CsLiZrF6 [P312], (11-20) surface, 5.5 Å film | hybrid DFT (HSE06) | surface energy: 0.17 J/m2